Computed values

When Ca3Ir2Ga4 (space group C2/m) is calculated with r2SCAN meta-GGA, the average Bader volume per Ca atom is 14.5 Å³, the average Bader volume per Ir atom is 31.3 Å³ and the average Bader volume per Ga atom is 20.4 Å³.
We ran r2SCAN meta-GGA on ScNiBC (space group P4/nmm) and found that its average Bader volume per Sc atom is 9.5 Å³, its average Bader volume per Ni atom is 11.4 Å³, its average Bader volume per B atom is 6.2 Å³ and its average Bader volume per C atom is 15.4 Å³.
We ran r2SCAN meta-GGA on Sr3PtZn3 (space group C2/m) and found that its average Bader volume per Sr atom is 22.6 Å³, its average Bader volume per Pt atom is 32.1 Å³ and its average Bader volume per Zn atom is 30.3 Å³.
We ran r2SCAN+rVV10 on Cs2ReOCl5 (space group I4mm) and found that its average Bader volume per Cs atom is 35.7 Å³, its average Bader volume per Re atom is 12.4 Å³, its average Bader volume per O atom is 19.0 Å³ and its average Bader volume per Cl atom is 29.9 Å³.
When Ba2SrZn9 (space group R-3m) is calculated with r2SCAN meta-GGA, the average Bader volume per Ba atom is 28.6 Å³, the average Bader volume per Sr atom is 21.6 Å³ and the average Bader volume per Zn atom is 21.1 Å³.
We ran r2SCAN+rVV10 on C17H17N3OS (space group P-1) and found that its average Bader volume per C atom is 10.0 Å³, its average Bader volume per H atom is 6.4 Å³, its average Bader volume per O atom is 17.3 Å³, its average Bader volume per N atom is 11.8 Å³ and its average Bader volume per S atom is 26.7 Å³.
When tetragonal MgRh5In4 (space group P4/mmm) is calculated with r2SCAN meta-GGA, the average Bader volume per Mg atom is 5.3 Å³, the average Bader volume per Rh atom is 19.3 Å³ and the average Bader volume per In atom is 14.8 Å³.
When Ba2NiRuO6 (space group P63/mmc) is calculated with r2SCAN+U, the average Bader volume per Ba atom is 21.3 Å³, the average Bader volume per Ni atom is 8.2 Å³, the average Bader volume per Ru atom is 9.6 Å³ and the average Bader volume per O atom is 12.1 Å³.
When monoclinic La8Mg3 (space group C2/m) is calculated with r2SCAN meta-GGA, the average Bader volume per La atom is 35.9 Å³ and the average Bader volume per Mg atom is 31.0 Å³.
We ran r2SCAN meta-GGA on monoclinic MgPd3Sb (space group P2/m) and found that its average Bader volume per Mg atom is 5.7 Å³, its average Bader volume per Pd atom is 20.6 Å³ and its average Bader volume per Sb atom is 23.4 Å³.
When hexagonal Cs6AlS4 (space group P63mc) is calculated with r2SCAN+rVV10, the average Bader volume per Cs atom is 40.0 Å³, the average Bader volume per Al atom is 5.4 Å³ and the average Bader volume per S atom is 37.2 Å³.
We ran r2SCAN meta-GGA on delta-NbNi3 and found that its average Bader volume per Nb atom is 12.4 Å³ and its average Bader volume per Ni atom is 11.9 Å³.
We ran r2SCAN meta-GGA on monoclinic NiPd2Se4 (space group C2/m) and found that its average Bader volume per Ni atom is 10.9 Å³, its average Bader volume per Pd atom is 16.0 Å³ and its average Bader volume per Se atom is 21.5 Å³.
We ran r2SCAN meta-GGA on tetragonal RhPt3Cu2 (space group P4/mmm) and found that its average Bader volume per Rh atom is 13.4 Å³, its average Bader volume per Pt atom is 16.5 Å³ and its average Bader volume per Cu atom is 10.1 Å³.
When orthorhombic Sr3Ag2Sn2 (space group Pbcm) is calculated with r2SCAN meta-GGA, the average Bader volume per Sr atom is 21.9 Å³, the average Bader volume per Ag atom is 29.0 Å³ and the average Bader volume per Sn atom is 42.8 Å³.
We ran r2SCAN+rVV10 on stannite Cu2HgSiTe4 (space group I-42m) and found that its average Bader volume per Cu atom is 16.8 Å³, its average Bader volume per Hg atom is 28.5 Å³, its average Bader volume per Si atom is 17.4 Å³ and its average Bader volume per Te atom is 35.2 Å³.
When orthorhombic LaCoHf2N4 (space group Cmcm) is calculated with r2SCAN meta-GGA, the average Bader volume per La atom is 17.9 Å³, the average Bader volume per Co atom is 9.5 Å³, the average Bader volume per Hf atom is 10.8 Å³ and the average Bader volume per N atom is 12.9 Å³.
We ran r2SCAN meta-GGA on tetragonal Ag2CuGaSe4 (space group I-4) and found that its average Bader volume per Ag atom is 22.4 Å³, its average Bader volume per Cu atom is 14.6 Å³, its average Bader volume per Ga atom is 14.8 Å³ and its average Bader volume per Se atom is 29.0 Å³.
We ran r2SCAN+U+rVV10 on K3AgMn2Cl8 (space group P-3m1) and found that its average Bader volume per K atom is 23.7 Å³, its average Bader volume per Ag atom is 18.4 Å³, its average Bader volume per Mn atom is 13.8 Å³ and its average Bader volume per Cl atom is 34.9 Å³.
When TiTa (space group P4/nmm) is calculated with r2SCAN meta-GGA, the average Bader volume per Ti atom is 13.8 Å³ and the average Bader volume per Ta atom is 21.9 Å³.
When orthorhombic La2Ti3VO10 (space group C222) is calculated with r2SCAN+U, the average Bader volume per La atom is 17.5 Å³, the average Bader volume per Ti atom is 6.9 Å³, the average Bader volume per V atom is 8.7 Å³ and the average Bader volume per O atom is 12.6 Å³.
When monoclinic PaAt4 (space group C2/m) is calculated with r2SCAN+rVV10, the average Bader volume per Pa atom is 23.6 Å³ and the average Bader volume per At atom is 52.2 Å³.
We ran r2SCAN meta-GGA on trigonal RbTb(SeO4)2 (space group P-3) and found that its average Bader volume per Rb atom is 27.8 Å³, its average Bader volume per Tb atom is 14.2 Å³, its average Bader volume per Se atom is 8.5 Å³ and its average Bader volume per O atom is 18.5 Å³.
When trigonal FrRb3Na2Bi2 (space group P3m1) is calculated with r2SCAN+rVV10, the average Bader volume per Fr atom is 51.1 Å³, the average Bader volume per Rb atom is 34.5 Å³, the average Bader volume per Na atom is 15.0 Å³ and the average Bader volume per Bi atom is 81.9 Å³.
We ran r2SCAN meta-GGA on Y2CuSb (space group Amm2) and found that its average Bader volume per Y atom is 18.0 Å³, its average Bader volume per Cu atom is 26.8 Å³ and its average Bader volume per Sb atom is 35.8 Å³.
When Sr2V2O7 (space group Cmc21) is calculated with r2SCAN meta-GGA, the average Bader volume per Sr atom is 15.9 Å³, the average Bader volume per V atom is 6.7 Å³ and the average Bader volume per O atom is 13.4 Å³.
We ran r2SCAN meta-GGA on YbMgF4 (space group C2/c) and found that its average Bader volume per Yb atom is 14.5 Å³, its average Bader volume per Mg atom is 4.7 Å³ and its average Bader volume per F atom is 14.2 Å³.
When orthorhombic Ba2AgPaS5 (space group Cmc21) is calculated with r2SCAN+rVV10, the average Bader volume per Ag atom is 21.0 Å³, the average Bader volume per Ba atom is 26.4 Å³, the average Bader volume per Pa atom is 19.0 Å³ and the average Bader volume per S atom is 28.9 Å³.
When tetragonal CuAgAu6 (space group P4/mmm) is calculated with r2SCAN meta-GGA, the average Bader volume per Cu atom is 11.5 Å³, the average Bader volume per Ag atom is 15.1 Å³ and the average Bader volume per Au atom is 17.9 Å³.
When tetragonal RuIr5Ga4 (space group P4/mmm) is calculated with r2SCAN meta-GGA, the average Bader volume per Ru atom is 13.3 Å³, the average Bader volume per Ir atom is 17.3 Å³ and the average Bader volume per Ga atom is 9.9 Å³.
We ran r2SCAN meta-GGA on rhombohedral BaPtAg2In4 (space group R-3m) and found that its average Bader volume per Ba atom is 30.7 Å³, its average Bader volume per Pt atom is 23.6 Å³, its average Bader volume per Ag atom is 23.9 Å³ and its average Bader volume per In atom is 23.8 Å³.
We ran r2SCAN meta-GGA on CaZn2Sn2 (space group C2/m) and found that its average Bader volume per Ca atom is 16.1 Å³, its average Bader volume per Zn atom is 18.9 Å³ and its average Bader volume per Sn atom is 31.8 Å³.